Relaxed structures from a DFT study of these cases:
- W on Zn's site with added H near the interface of amorphous HfO2 on amorphous InGaZn4O7
- W on Zn's site near the interface of amorphous HfO2 on amorphous InGaZn4O7

They can include metastable forms and reference structures, such as a clean host or a free molecule. Learned potentials proposed many of the starting structures, and made any amorphous part.

A periodic cell (Ga11Hf40In11O157WZn43, charge +2, net moment 2 μB), relaxed in r2SCAN:
263
Lattice="11 0 0 0 11 0 0 0 26.5684" pbc="T T T"
O 4.395 8.498 0.146
O 10.971 7.048 0.533
O 2.991 6.361 0.622
O 9.723 9.429 0.832
In 1.423 2.483 0.886
O 6.726 8.906 1.005
Zn 7.341 7.065 1.134
Zn 0.13 10.743 1.086
O 1.899 9.914 1.21
O 6.174 5.515 1.291
Zn 5.883 1.744 1.516
O 1.303 4.446 1.504
Zn 2.875 8.291 1.46
O 5.154 10.93 1.549
In 7.995 10.422 1.633
O 10.823 1.512 2.021
Zn 4.431 5.94 2.011
Zn 3.286 10.997 2.144
Zn 10.167 7.856 2.186
O 7.788 1.391 2.253
O 2.584 1.788 2.485
O 5.334 3.251 2.545
Zn 5.52 9.07 2.636
O 8.868 4.093 2.661
Zn 6.895 4.335 2.704
Ga 9.263 2.329 2.774
O 8.419 7.226 2.768
O 4.186 7.744 2.874
Zn 1.44 5.159 3.253
O 3.427 5.377 3.622
O 0.091 6.507 3.63
O 7.022 9.942 3.614
In 3.689 3.181 3.744
Zn 0.946 1.812 3.752
O 10.249 9.167 3.87
O 3.949 10.532 3.998
In 9.014 5.692 4.12
Zn 5.742 0.228 4.394
O 1.676 3.502 4.433
O 9.925 1.862 4.503
Zn 8.212 8.722 4.528
O 7.055 4.879 4.607
O 2.161 8.345 4.555
Ga 3.558 6.991 4.65
Zn 10.137 10.925 4.697
Ga 0.378 7.949 4.763
O 4.999 2.044 5.011
O 1.223 0.27 5.126
Ga 2.705 10.01 5.194
Zn 6.324 3.364 5.461
O 8.262 7.185 5.664
O 5.039 7.392 5.671
Zn 1.04 4.668 5.92
O 10.041 4.959 5.856
Zn 9.542 3.067 6.095
Zn 6.498 6.145 6.089
O 8.861 10.356 6.051
O 2.38 6.091 6.232
O 5.974 10.851 6.394
O 0.078 7.943 6.575
Ga 1.119 1.319 6.691
O 7.74 2.415 6.693
Zn 5.348 8.982 6.705
Zn 4.614 1.314 6.753
Ga 7.68 0.501 6.889
O 0.425 2.986 6.925
O 5.32 4.514 6.87
O 3.255 9.462 6.911
In 9.449 6.558 7.316
Zn 10.16 9.568 7.336
O 2.807 1.105 7.401
Zn 3.669 5.277 7.503
Zn 1.965 7.686 7.538
O 0.036 0.281 7.781
O 7.613 5.525 7.952
O 6.329 8.33 8.315
In 6.595 3.631 8.354
O 5.163 2.051 8.477
Ga 2.648 10.467 8.501
O 7.769 0.278 8.705
Zn 0.602 3.905 8.704
O 9.365 8.406 8.735
O 10.677 5.62 8.765
O 3.429 6.914 8.829
O 2.56 4.181 8.912
O 1.451 9.088 8.896
Zn 3.275 2.391 9.219
Zn 4.59 8.37 9.343
Zn 5.793 0.567 9.481
Ga 0.233 0.895 9.523
In 6.689 6.433 9.585
O 4.223 10.275 9.595
O 10.663 2.589 9.788
In 7.651 9.352 9.753
O 2.049 0.793 9.852
O 5.247 4.976 10.108
In 10.858 8.9 10.249
O 7.263 3.114 10.33
Zn 8.302 1.375 10.419
In 3.216 5.593 10.471
Ga 10.203 5.933 10.486
O 10.17 10.879 10.616
O 5.963 8.016 10.804
O 8.342 6.045 10.909
O 6.886 0.042 11.001
O 4.008 2.174 11.086
O 0.463 7.138 11.189
Zn 5.522 3.408 11.329
In 3.464 0.069 11.515
O 8.834 8.808 11.466
Zn 8.434 4.086 11.62
Zn 10.847 2.704 11.715
O 10.403 4.599 11.732
O 2.241 4.676 12.123
O 1.819 9.913 12.053
O 9.039 2.057 12.162
O 3.576 7.021 12.264
Zn 1.88 8.05 12.337
Ga 5.113 8.042 12.448
Zn 9.419 10.426 12.39
Zn 2.7 2.744 12.462
Zn 8.19 7.32 12.48
Zn 6.415 0.141 12.83
O 4.927 9.861 12.785
O 0.978 1.893 13.021
Zn 0.588 5.554 12.996
O 4.988 4.083 13.179
O 6.417 7.128 13.424
O 3.65 1.028 13.493
O 8.076 4.173 13.605
Zn 3.4 5.208 13.643
O 6.446 1.894 13.712
O 10.605 9.484 13.746
Zn 1.178 10.843 13.676
O 8.261 0.087 13.797
O 9.568 6.612 13.787
Ga 8.305 2.157 13.864
Zn 6.386 5.136 13.868
O 1.154 7.288 14.03
O 2.827 3.268 14.58
O 0.105 4.521 14.61
Zn 4.091 10.393 14.631
Hf 4.722 2.376 14.655
W 10.322 7.988 14.85
O 4.514 8.328 14.932
O 8.269 8.411 14.895
Hf 0.858 2.679 14.96
O 2.26 9.808 15.084
Hf 9.202 4.882 15.177
O 9.578 2.54 15.28
O 0.667 0.746 15.518
O 3.167 5.835 15.497
Hf 6.342 7.745 15.52
Hf 2.609 7.784 15.515
O 7.079 5.857 15.591
Hf 8.364 10.306 15.611
O 4.787 0.775 16.009
O 5.073 3.814 16.119
O 0.705 7.987 16.33
O 7.538 1.023 16.366
O 9.721 6.473 16.428
O 10.015 9.508 16.407
O 6.659 9.579 16.47
O 8.126 3.99 16.657
O 1.613 3.275 16.821
Hf 1.187 10.332 16.858
Hf 3.276 4.472 17.009
O 5.427 6.867 17.212
Hf 6.516 4.963 17.447
O 2.837 8.717 17.365
Hf 8.753 2.223 17.489
Hf 5.933 0.241 17.562
Hf 10.282 7.761 17.853
O 2.065 0.674 17.961
O 10.311 0.908 18.032
O 2.852 6.06 18.251
O 10.224 3.488 18.393
Hf 0.961 2.226 18.503
O 4.855 4.328 18.505
Hf 4.128 7.721 18.518
O 7.805 6.046 18.712
O 8.71 8.703 18.718
O 0.256 9.48 18.701
O 4.963 9.794 18.694
O 7.736 0.58 18.824
O 7.588 3.262 18.887
O 5.176 1.493 19.1
O 2.348 3.692 19.207
O 0.42 6.964 19.337
Hf 9.066 4.703 19.593
Hf 9.493 10.598 19.562
O 5.683 7.399 19.882
Hf 4.247 3.181 20.074
Hf 1.825 5.52 20.109
Hf 7.708 7.742 20.261
O 2.936 7.509 20.403
Hf 1.153 8.754 20.403
O 2.496 10.24 20.434
Hf 4.438 10.861 20.356
O 0.845 1.863 20.49
Hf 7.283 1.94 20.607
O 10.928 4.625 20.703
O 9.203 1.254 20.767
O 8.958 6.394 20.981
O 5.892 3.396 21.144
O 8.612 9.448 21.088
O 0.01 10.337 21.097
O 6.254 0.287 21.242
O 3.501 1.52 21.166
O 8.568 3.686 21.198
O 3.554 4.904 21.171
Hf 10.395 2.704 21.65
Hf 4.799 7.355 21.723
O 4.65 9.428 21.844
Hf 1.752 0.583 21.906
O 0.048 7.947 22.042
O 6.771 8.092 22.17
O 1.434 5.895 22.26
O 5.893 5.868 22.577
Hf 10.166 5.897 22.603
O 7.428 2.153 22.781
Hf 9.89 9.742 22.815
O 10.949 1.127 22.92
O 1.722 3.138 22.86
Hf 6.367 10.083 22.883
Hf 6.61 4.005 23.041
O 1.83 9.636 22.985
Hf 2.943 4.59 23.13
O 10.382 3.922 23.283
O 3.594 7.165 23.328
O 8.306 5.391 23.547
Hf 1.586 7.645 23.492
O 8.241 10.692 23.524
O 4.64 3.468 23.663
O 8.978 8.048 23.667
O 2.385 0.924 23.864
Hf 7.148 7.047 24.075
O 5.674 0.462 24.244
Hf 0.602 2.367 24.539
O 10.998 6.623 24.484
O 5.974 8.767 24.538
Hf 7.772 1.377 24.702
O 10.851 9.569 24.666
O 2.456 5.598 24.823
Hf 4.082 1.861 24.918
O 9.589 1.952 25.02
O 7.279 3.471 25.019
Zn 9.204 4.018 24.99
Hf 1.909 10.345 25.131
O 5.65 5.986 25.183
O 2.195 8.306 25.297
Hf 3.967 7.045 25.473
O 2.435 2.876 25.613
Hf 9.894 8.047 25.663
O 3.697 0 25.832
O 0.02 3.972 25.82
O 8.169 7.083 25.902
O 0.826 0.83 26.057
Hf 5.545 10.079 26.184
O 7.319 0.205 26.292
Zn 5.978 4.329 26.299
O 5.217 2.509 26.375
Hf 1.135 5.574 26.426

A periodic cell (Ga11Hf40In11O157WZn43, charge +4), relaxed in r2SCAN:
263
Lattice="11 0 0 0 11 0 0 0 26.5684" pbc="T T T"
O 4.403 8.478 0.169
O 2.972 6.351 0.636
O 10.961 7.057 0.558
In 1.45 2.483 0.862
O 9.732 9.443 0.856
O 6.73 8.916 1.028
Zn 7.34 7.078 1.147
Zn 0.157 10.74 1.089
O 6.186 5.516 1.304
O 1.902 9.906 1.307
Zn 5.89 1.748 1.515
O 1.252 4.434 1.491
Zn 2.873 8.282 1.47
In 7.995 10.447 1.616
O 5.159 10.934 1.551
O 10.846 1.521 2.015
Zn 4.442 5.956 2.008
Zn 3.299 0.002 2.159
O 7.814 1.411 2.228
Zn 10.176 7.87 2.201
O 2.615 1.806 2.467
O 5.388 3.228 2.605
Zn 5.511 9.103 2.643
O 8.888 4.109 2.678
Zn 6.921 4.345 2.709
Ga 9.286 2.344 2.755
O 8.423 7.241 2.799
O 4.202 7.746 2.902
Zn 1.466 5.159 3.226
O 3.446 5.372 3.613
O 7.027 9.965 3.629
Zn 0.965 1.812 3.719
In 3.71 3.175 3.746
O 0.105 6.5 3.662
O 10.243 9.166 3.909
O 3.97 10.538 4.016
In 9.03 5.695 4.134
O 1.694 3.488 4.427
Zn 5.749 0.201 4.466
O 9.93 1.877 4.495
Zn 8.195 8.686 4.47
O 7.073 4.891 4.625
Ga 3.562 6.999 4.647
O 2.17 8.364 4.586
Zn 10.118 10.945 4.674
Ga 0.392 7.953 4.78
O 1.244 0.288 5.104
O 5.012 2.034 5.051
Ga 2.718 10.029 5.202
Zn 6.338 3.364 5.45
O 8.247 7.206 5.693
O 5.005 7.396 5.756
Zn 1.011 4.662 5.874
O 10.017 4.966 5.89
Zn 9.526 3.06 6.088
O 2.341 6.079 6.146
Zn 6.494 6.161 6.077
O 8.849 10.441 6.058
O 5.951 10.826 6.486
Ga 1.149 1.343 6.649
O 0.083 7.973 6.601
O 7.724 2.443 6.726
Zn 4.631 1.348 6.803
Ga 7.654 0.534 6.922
O 0.413 2.984 6.913
O 5.337 4.512 6.857
Zn 5.281 8.953 6.872
O 3.231 9.505 6.943
In 9.429 6.575 7.338
Zn 10.112 9.605 7.283
O 2.816 1.15 7.417
Zn 3.68 5.317 7.368
Zn 1.937 7.721 7.502
O 0.137 0.245 7.762
O 7.585 5.605 8.044
In 6.562 3.707 8.398
O 5.159 2.091 8.547
Ga 2.626 10.53 8.52
O 3.389 6.874 8.628
O 7.745 0.31 8.738
Zn 0.589 3.966 8.659
O 6.125 8.352 8.653
O 9.289 8.458 8.678
O 10.663 5.669 8.792
O 2.549 4.167 8.904
O 1.541 9.086 8.997
Zn 3.277 2.404 9.275
Zn 5.769 0.564 9.504
Ga 0.251 0.994 9.454
Zn 4.295 8.36 9.503
O 10.625 2.663 9.734
In 6.753 6.476 9.741
O 4.188 10.321 9.672
In 7.651 9.408 9.824
O 2.046 0.855 9.879
O 5.276 5.016 10.122
In 10.81 8.964 10.148
In 3.235 5.628 10.322
Zn 8.265 1.457 10.41
O 7.289 3.205 10.359
Ga 10.27 5.974 10.543
O 10.196 10.992 10.53
O 6.876 0.084 11.035
O 8.456 6.088 11.076
O 0.48 7.243 11.128
O 4.002 2.187 11.204
O 3.675 7.589 11.329
O 6.537 7.917 11.275
Zn 5.566 3.427 11.366
O 9.028 8.938 11.409
In 3.445 0.11 11.588
Zn 10.835 2.702 11.657
Zn 8.503 4.154 11.722
O 10.565 4.635 11.76
Zn 1.961 8.13 12.067
O 9.022 2.133 12.167
O 2.515 4.95 12.18
O 1.799 10.009 12.236
Zn 9.493 10.643 12.286
Ga 5.119 8.043 12.411
Zn 2.711 2.951 12.455
Zn 8.155 7.619 12.493
Zn 6.482 0.076 12.886
O 4.952 9.83 12.851
O 1.015 2.044 12.973
Zn 0.78 5.416 13.044
O 5.088 3.948 13.216
O 8.355 0.136 13.741
O 3.49 0.828 13.712
O 8.17 4.222 13.693
Zn 3.694 5.284 13.746
O 5.304 6.722 13.713
O 10.384 9.463 13.729
Zn 1.463 0.02 13.812
O 6.455 1.822 13.803
O 1.337 7.249 13.793
Ga 8.321 2.146 13.915
Zn 6.446 5.015 14.037
O 7.425 8.473 14.183
O 9.627 6.819 14.37
O 2.844 3.264 14.472
Hf 4.704 2.338 14.688
O 0.068 4.58 14.656
W 10.916 8.061 14.69
Zn 4.197 10.335 14.719
Hf 0.868 2.732 14.952
O 9.653 2.516 15.3
Hf 8.278 9.916 15.338
Hf 9.192 4.855 15.416
O 4.147 8.554 15.361
O 1.47 9.261 15.393
O 0.852 0.754 15.488
O 3.124 5.786 15.514
Hf 5.998 7.65 15.511
O 7.153 5.94 15.702
O 4.895 0.741 16.054
O 5.014 3.79 16.104
Hf 2.523 7.592 16.149
O 9.858 8.968 16.225
O 7.725 0.644 16.269
O 0.533 7.134 16.335
O 7.825 3.671 16.405
O 6.661 9.352 16.476
O 1.632 3.296 16.771
Hf 3.276 4.47 17.062
Hf 1.082 10.506 17.12
Hf 8.754 2.067 17.346
O 9.533 5.748 17.342
O 5.262 6.814 17.263
Hf 6.062 0.105 17.537
Hf 6.514 4.848 17.502
O 2.569 8.833 17.782
O 10.439 0.731 17.895
Hf 10.217 7.541 17.867
O 2.153 0.818 18.007
O 2.791 6.21 18.074
O 10.167 3.281 18.197
Hf 0.966 2.336 18.537
O 4.837 4.325 18.518
O 7.605 3.224 18.744
Hf 4.168 7.796 18.67
O 8.645 8.546 18.72
O 0.122 9.399 18.672
O 4.997 9.762 18.685
O 7.789 0.565 18.766
O 7.501 5.887 18.961
O 5.253 1.456 19.087
O 2.422 3.744 19.102
Hf 9.126 4.684 19.393
O 0.477 6.966 19.377
Hf 9.469 10.509 19.564
O 5.668 7.435 19.95
Hf 4.275 3.153 20.084
Hf 1.795 5.498 20.119
Hf 7.717 7.63 20.295
Hf 1.19 8.741 20.329
Hf 4.488 10.895 20.345
O 0.064 4.42 20.374
O 2.546 10.223 20.422
O 0.889 1.817 20.467
Hf 7.346 1.963 20.542
O 2.982 7.455 20.454
O 9.245 1.191 20.724
O 9.102 6.335 20.906
O 8.667 3.622 21.003
O 0.058 10.314 21.05
O 5.932 3.403 21.115
O 8.674 9.379 21.08
O 6.322 0.286 21.222
O 3.533 1.516 21.166
O 3.498 4.799 21.196
Hf 10.424 2.721 21.603
Hf 4.805 7.391 21.788
Hf 1.766 0.563 21.891
O 4.665 9.461 21.857
O 0.1 7.979 22.043
O 1.359 5.852 22.236
O 6.799 8.098 22.205
O 5.881 5.875 22.581
O 7.489 2.204 22.744
Hf 10.062 6.035 22.713
O 1.62 3.083 22.807
Hf 9.944 9.76 22.777
O 10.935 1.069 22.899
Hf 6.376 10.099 22.875
O 1.845 9.645 23.017
Hf 6.535 3.99 23.055
Hf 2.846 4.531 23.126
O 10.326 4.008 23.181
O 3.579 7.164 23.347
Hf 1.595 7.634 23.489
O 8.259 10.654 23.514
O 4.587 3.449 23.642
O 8.237 5.382 23.561
O 9.046 7.932 23.612
O 2.397 0.936 23.851
Hf 7.124 7.056 24.103
O 5.689 0.496 24.224
Hf 0.581 2.323 24.526
O 0.031 6.638 24.547
O 5.956 8.776 24.541
Hf 7.776 1.364 24.664
O 10.838 9.568 24.664
O 2.44 5.596 24.815
Hf 4.082 1.849 24.928
Zn 9.187 3.991 24.922
O 9.59 1.951 24.996
O 7.241 3.434 25.015
Hf 1.913 10.338 25.087
O 5.644 5.981 25.196
O 2.198 8.311 25.302
Hf 3.948 7.031 25.49
O 2.416 2.889 25.568
Hf 9.908 8.063 25.685
O 0.009 3.976 25.755
O 3.699 10.982 25.823
O 8.162 7.139 25.909
O 0.841 0.819 26.053
Hf 5.543 10.067 26.192
O 7.313 0.206 26.272
Zn 5.975 4.324 26.308
O 5.161 2.534 26.413
Hf 1.105 5.57 26.409

A periodic cell (Ga11Hf40In11O157WZn43, charge +4), relaxed in r2SCAN:
263
Lattice="11 0 0 0 11 0 0 0 26.5684" pbc="T T T"
O 4.372 8.527 0.197
O 10.937 7.055 0.532
O 2.958 6.396 0.666
O 9.727 9.446 0.826
In 1.456 2.449 0.887
O 6.733 8.926 1
Zn 7.341 7.082 1.148
Zn 0.177 10.72 1.088
O 6.19 5.517 1.304
Zn 5.901 1.765 1.498
O 1.282 4.414 1.514
Zn 2.868 8.295 1.529
O 1.877 9.901 1.494
In 8.002 10.454 1.597
O 5.16 10.954 1.557
O 10.856 1.507 2.028
Zn 4.445 5.957 2.007
Zn 3.314 0.004 2.215
O 7.816 1.408 2.245
Zn 10.186 7.88 2.188
O 2.623 1.809 2.505
O 5.385 3.241 2.586
Zn 5.543 9.101 2.637
O 8.904 4.094 2.684
Zn 6.933 4.344 2.707
Ga 9.3 2.328 2.772
O 8.44 7.234 2.792
O 4.245 7.743 2.912
Zn 1.472 5.141 3.256
O 3.452 5.379 3.636
O 0.126 6.496 3.646
O 7.066 9.956 3.621
Zn 0.981 1.813 3.749
In 3.729 3.184 3.759
O 10.276 9.155 3.898
O 4.022 10.525 4.049
In 9.061 5.686 4.132
Zn 5.803 0.24 4.423
O 9.96 1.857 4.512
O 1.719 3.492 4.467
Zn 8.239 8.677 4.476
O 7.099 4.878 4.626
Ga 3.615 6.998 4.648
O 2.207 8.332 4.595
Zn 10.17 10.92 4.703
Ga 0.419 7.941 4.771
O 1.285 0.276 5.131
O 5.041 2.053 5.054
Ga 2.749 10.004 5.208
Zn 6.371 3.368 5.479
O 8.302 7.182 5.691
O 5.062 7.372 5.731
Zn 1.076 4.662 5.941
O 10.08 4.952 5.88
Zn 9.584 3.059 6.101
Zn 6.55 6.147 6.088
O 8.929 10.386 6.097
O 2.408 6.074 6.278
O 6.023 10.861 6.435
O 0.127 7.932 6.587
Ga 1.197 1.327 6.684
O 7.781 2.428 6.738
Zn 5.395 8.989 6.711
Zn 4.673 1.328 6.796
Ga 7.734 0.512 6.911
O 5.388 4.506 6.914
O 3.293 9.468 6.933
O 0.465 2.97 6.952
In 9.509 6.556 7.334
O 2.869 1.121 7.449
Zn 10.221 9.559 7.352
Zn 3.729 5.275 7.485
Zn 2.009 7.679 7.554
O 0.172 0.241 7.781
O 7.684 5.499 8.007
O 6.382 8.341 8.334
In 6.64 3.631 8.413
Ga 2.665 10.457 8.507
O 5.223 2.049 8.555
O 7.803 0.292 8.728
Zn 0.628 3.876 8.732
O 9.439 8.392 8.75
O 10.714 5.589 8.793
O 3.513 6.899 8.839
O 2.601 4.141 8.935
O 1.517 9.056 8.947
Zn 3.326 2.36 9.27
Zn 4.653 8.366 9.362
Zn 5.817 0.505 9.492
Ga 0.269 0.9 9.506
In 6.756 6.433 9.593
O 4.239 10.254 9.623
In 7.748 9.353 9.738
O 10.628 2.568 9.792
O 2.083 0.786 9.896
O 5.324 4.939 10.117
In 10.928 8.922 10.325
Zn 8.297 1.385 10.427
O 7.359 3.144 10.445
In 3.265 5.56 10.434
Ga 10.288 5.921 10.52
O 10.199 10.889 10.565
O 6.079 7.99 10.818
O 6.907 0.006 11.01
O 8.417 6.127 10.952
O 4.033 2.138 11.202
O 0.55 7.121 11.177
Zn 5.567 3.382 11.383
In 3.436 0.003 11.531
O 8.931 8.861 11.454
Zn 10.668 2.601 11.73
Zn 8.389 4.265 11.705
O 10.377 4.535 11.756
O 2.224 4.71 12.091
O 1.79 9.809 12.098
O 3.733 6.952 12.223
Zn 2.03 7.937 12.318
Zn 9.273 10.601 12.35
O 9.013 1.667 12.358
Zn 2.607 2.784 12.368
Ga 5.257 7.989 12.449
Zn 8.325 7.418 12.522
Zn 6.409 0.022 12.843
O 4.889 9.765 12.754
O 0.945 1.914 12.964
Zn 0.494 5.426 13.107
O 5.092 4.074 13.215
Zn 3.502 5.243 13.496
O 3.474 0.775 13.599
O 6.562 7.25 13.592
O 6.445 1.789 13.73
O 8.17 4.216 13.692
O 9.851 6.79 13.714
O 10.453 9.577 13.734
Zn 1.393 10.877 13.718
O 7.921 10.289 13.837
Ga 8.242 2.34 13.944
Zn 6.445 5.122 14.012
O 1.303 7.137 13.997
O 2.817 3.186 14.452
Hf 4.679 2.279 14.642
Zn 4.149 10.255 14.63
O 10.823 4.377 14.773
W 10.765 8.141 14.764
Hf 0.908 2.639 14.926
O 9.463 1.628 15.224
O 4.413 8.411 15.163
O 1.615 9.276 15.152
O 3.303 5.72 15.333
O 1.072 0.746 15.508
Hf 9.206 5.365 15.54
Hf 8.612 10.618 15.575
O 7.075 5.885 15.729
Hf 6.279 7.816 15.697
O 9.147 7.539 15.813
Hf 2.594 7.537 15.868
O 4.731 0.666 15.983
O 5.049 3.659 16.112
O 10.278 9.531 16.295
O 7.381 1.047 16.351
O 8.194 3.824 16.394
O 0.599 7.306 16.36
O 6.972 9.552 16.415
O 1.608 3.295 16.768
Hf 3.267 4.48 16.958
Hf 1.193 10.391 17.032
O 5.388 6.966 17.255
Hf 8.753 2.151 17.444
Hf 5.933 0.231 17.538
Hf 6.51 4.776 17.489
O 9.72 5.741 17.543
O 2.695 8.908 17.476
O 2.844 6.312 17.768
Hf 10.182 7.703 17.788
O 10.349 0.793 17.891
O 2.102 0.773 18.085
Hf 0.956 2.304 18.52
O 10.135 3.281 18.495
O 4.751 4.386 18.468
Hf 4.096 7.825 18.576
O 7.479 3.281 18.692
O 8.624 8.657 18.695
O 0.169 9.434 18.711
O 4.967 9.791 18.659
O 7.751 0.597 18.769
O 7.449 5.945 18.857
O 5.189 1.504 19.05
O 2.281 3.856 19.132
Hf 9.069 4.815 19.432
O 0.475 7.007 19.374
Hf 9.449 10.552 19.555
O 5.591 7.468 19.913
Hf 4.179 3.236 20.076
Hf 1.687 5.551 20.215
Hf 7.626 7.731 20.25
Hf 4.408 10.908 20.321
O 2.918 7.463 20.363
Hf 1.115 8.748 20.404
O 2.481 10.233 20.403
O 0.822 1.939 20.498
Hf 7.248 1.973 20.526
O 9.149 1.212 20.738
O 10.871 4.665 20.688
O 8.959 6.421 20.891
O 8.523 3.672 21.005
O 3.452 1.56 21.092
O 5.845 3.416 21.093
O 8.58 9.434 21.066
O 10.978 10.355 21.075
O 6.223 0.326 21.218
O 3.492 4.889 21.179
Hf 10.282 2.717 21.592
Hf 4.741 7.402 21.753
O 4.603 9.481 21.834
Hf 1.704 0.598 21.857
O 10.996 7.964 22.047
O 6.723 8.114 22.173
O 1.383 5.917 22.275
O 5.803 5.891 22.59
Hf 10.089 5.923 22.581
O 7.441 2.206 22.727
Hf 9.837 9.753 22.794
O 10.931 1.167 22.89
O 1.717 3.231 22.934
O 1.794 9.648 22.941
Hf 6.316 10.119 22.87
Hf 6.571 4.026 23.002
O 10.295 3.937 23.225
Hf 2.959 4.65 23.172
O 3.513 7.173 23.331
O 8.233 5.433 23.468
Hf 1.506 7.665 23.519
O 8.197 10.718 23.497
O 4.628 3.481 23.663
O 8.918 8.075 23.669
O 2.403 0.958 23.784
Hf 7.089 7.073 24.086
O 5.645 0.505 24.227
Hf 0.575 2.406 24.515
O 10.934 6.634 24.479
O 5.903 8.795 24.532
O 10.839 9.55 24.623
Hf 7.746 1.405 24.67
Hf 4.067 1.88 24.919
O 2.414 5.641 24.867
O 9.563 1.966 25.001
O 7.252 3.509 24.979
Zn 9.172 4.028 24.966
Hf 1.886 10.388 25.01
O 5.593 6.028 25.206
O 2.182 8.374 25.293
Hf 3.914 7.097 25.503
O 2.41 2.875 25.621
Hf 9.856 8.057 25.658
O 3.652 0.008 25.82
O 10.985 4.001 25.782
O 8.136 7.08 25.897
O 0.825 0.813 26.031
Hf 5.51 10.101 26.192
O 7.288 0.236 26.27
Zn 5.963 4.362 26.282
O 5.203 2.539 26.377
Hf 1.098 5.565 26.459
